{"compound": "transfer of one hydrogen atom from SiH4* to the surface, leaving SiH3*, on NiSi(111) (Ni/Si-terminated, 2.6 preadsorbed PF3/nm²)", "system": "simulation cell of 1.16 nm² in the surface plane", "method": "RPBE//rev-vdW-DF2", "remark": "the clean surface's value is doubtful", "energy of the transition state less that on the clean surface, both relative to the gas [eV]": 0.24}
{"compound": "zinc blende GaN with Mg on 25% of the cation sites and Ge on 25% of the cation sites", "system": "stress-free, one quasi-random Ga24Mg12Ge12N48 cell", "method": "r2SCAN+rVV10", "effective coordination number of N": 3.8, "mean bond length of N [Å]": 1.941}
{"compound": "(10-10) surface of AlN with one NH2 group bound to each outermost aluminum atom and one hydrogen atom to each outermost nitrogen atom", "system": "surface N atom (bonded to H and Al, and to Sn of the adsorbate; accepting an H bond from N; level with the adsorbate-free surface's top heavy atom) beside the adsorbed product of the step N-H* + Sn(NMe2)4 → N-Sn(NMe2)3* + HNMe2, at a coverage of 1.08/nm²", "method": "r2SCAN on r2SCAN+rVV10 geometries", "remark": "the product may have lower forms", "Bader charge of N (ground state) [e]": -1.70, "Bader charge of N (with the core hole, counting its charge) [e]": -1.41}
{"compound": "α-GaN", "system": "Mn_Ga-Li_i pair, charge +1, spin 2, about C1 symmetry, nucleus: Ga with 4 N at 1.94 to 1.96 Å, 3.14 Å from the atom with the most spin", "method": "PBEsol on HSE06 geometries", "quadrupole coupling eQVzz/h of ⁶⁹Ga [MHz]": 6.94, "net spin on the atom (in its Voronoi cell) [electrons]": 0.011}
{"compound": "an extra Mo atom in amorphous Ta2O5", "system": "charge +5, mean over cells", "method": "r2SCAN+rVV10 on r2SCAN geometries", "remark": "not checked against measurements; a learned potential made the glass; a lower path may be missing; a saddle is unconfirmed", "barrier to migrate 10 Å from its lowest site [eV]": 3.28}
{"compound": "wurtzite GaN with Ca on 16.7% of the cation sites and Zr on 16.7% of the cation sites", "system": "(0001) film at +2% biaxial strain, one quasi-random Ga32Ca8Zr8N48 cell, lowest unconstrained path found for polarization reversal in 48 formula units", "method": "HSE06 on r2SCAN+rVV10 geometries", "calculated band gap (at the transition state) [eV]": 2.3}
{"compound": "β-Si3N4", "space_group": "No. 176", "system": "Mg_Si-H_i pair, total magnetization (μB): 1 for q = 0, 0 for q = -1, metastable minimum for q = -1", "method": "hybrid DFT (HSE06)", "remark": "from an extrapolated curve; such barriers missed their lab check, and real ones can be far lower", "classical capture barrier from the configuration-coordinate curves (hole capture at charge -1) [eV]": 0.01, "Marcus capture barrier (hole capture at charge -1) [eV]": 0.00}
{"compound": "Ti–Br bond cleavage in TiBr* on Al-terminated Al3Ti(110) precovered to 5.7 Al(CH3) per nm²", "system": "simulation cell of 1.4 nm² in the surface plane", "method": "RPBE//rev-vdW-DF2", "remark": "the layer has a lower arrangement that the search missed; the barrier may be too high, as the path starts above the reactants' lowest state; the saddle has no imaginary mode on a rigid slab; counts from the reactant's rearranged layer; the top may be too high, as its layer is in a higher form than the reactant's; the search may have missed a lower arrangement of the layer", "energy of the transition state less that on the clean surface, both relative to the gas [eV]": 0.23}
{"compound": "encounter complex for gas-phase conversion of HfH3(CH3O) and BH3 into HfH4 and BH2OCH3 by ligand exchange", "system": "spin multiplicity 1", "method": "r2SCAN-D4//ωB97X-D3(BJ)", "remark": "not checked against measurements", "enthalpy at 298 K relative to the separated reactants [kJ/mol]": -249.1}
{"compound": "cubic Sc2O3", "space_group": "No. 206", "system": "Mg_Sc-Mg_Sc pair, most stable geometry for each charge state", "method": "hybrid DFT (HSE06)", "remark": "not checked against measurements", "relaxation volume (charge 0) [Å³]": -1.9, "slope of the formation energy with tensile biaxial strain in the (001) plane (charge 0, minimum over orientations) [meV/%]": -33, "slope of the formation energy with tensile biaxial strain in the (001) plane (charge 0, maximum over orientations) [meV/%]": 127, "slope of the formation energy with tensile strain under uniaxial stress along [110] (charge 0, minimum over orientations) [meV/%]": -19, "slope of the formation energy with tensile strain under uniaxial stress along [110] (charge 0, maximum over orientations) [meV/%]": 97}
{"compound": "a parallel bilayer of GaSe-type InTe in AbbA AbbA stacking", "system": "sites lettered from the bottom, anions in capitals", "method": "optB86b-vdW", "remark": "not checked against measurements; sensitive to the choice of valence shells", "energy relative to AbbA BccB stacking [meV per unit cell]": 110.67, "interlayer spacing between the facing atomic planes [Å]": 4.120}
{"compound": "beta-Ga2O3", "space_group": "No. 12", "system": "Ge_Ga-Zn_Ga pair, most stable geometry for each charge state", "method": "DD-r2SCAN", "remark": "not checked against measurements", "relaxation volume (charge 0) [Å³]": 1.4, "slope of the formation energy with tensile biaxial strain in the (001) plane (charge 0) [meV/%]": -26, "slope of the formation energy with tensile strain under uniaxial stress along [100] (charge 0) [meV/%]": -8}
{"compound": "N2O* dissociation to N2* and O* on the Ru(0001) surface at a Cp precoverage of 1.9 nm⁻²", "system": "simulation cell of 1.59 nm² in the surface plane", "method": "r2SCAN+rVV10//rev-vdW-DF2", "remark": "the same calculation in rev-vdW-DF2 missed its lab check on clean surfaces' barriers; the clean surface's value is doubtful; the clean surface's cell may differ in width", "energy of the transition state less that on the clean surface, both relative to the gas [eV]": -0.11}
{"compound": "hafnium zirconium oxide HfZrO4", "space_group": "No. 7", "system": "C_O-La_Zr pair, polar orthorhombic phase, Hf and Zr in alternate (001) planes, charge 0, spin 1/2, on the O site with 1 Hf and 2 Zr at a mean 2.11 Å, about C1 symmetry, nucleus: O with 2 Hf at 2.15 to 2.18 Å and 2 Zr at 2.15 to 2.36 Å, 2.55 Å from the atom with the most spin", "method": "DD-PBE0 on HSE06 geometries", "isotropic ¹⁷O hyperfine coupling a [MHz]": -18.6, "axial ¹⁷O hyperfine coupling b (A∥ = a + 2b) [MHz]": -5.09, "net spin on the atom (in its Voronoi cell) [electrons]": 0.034}
{"compound": "amorphous In-Zn oxide (In:Zn = 2:1)", "system": "O atom (bonded to 4 In; 3.76 Å from the defect) at an O vacancy (charge 0; the missing O was bonded to 3 In; nearest metals In at 1.9 Å, In at 2.0 Å, In at 2.5 Å, Zn at 3.0 Å and Zn at 3.1 Å)", "method": "DFT (r2SCAN)", "remark": "not checked against measurements; a learned potential made the glass; with the core hole its sign may differ", "initial-state O 1s binding-energy shift (relative to its element's mean in the defect-free film) [eV]": -0.03, "initial-state O 1s binding-energy shift (relative to the same atom without the defect) [eV]": -0.12}
{"compound": "Si3N4/Si(001)", "system": "Si atom (bonded to 1 H at 1.48 Å, 2 N at 1.73 to 1.75 Å and 1 Si at 2.41 Å; bonded to the added H; 0.2 Å into the amorphous Si3N4 from the interface) at interstitial H (charge -1; 0.8 Å into the Si from the interface) in a stack", "method": "r2SCAN ΔSCF on HSE06 geometries", "remark": "atoms' shifts narrowly missed their lab check; one small model of the interface; the frozen core made Si's shifts 12% too large in test molecules", "core-level Si 2p binding-energy shift (relative to the same atom without the defect) [eV]": -1.23}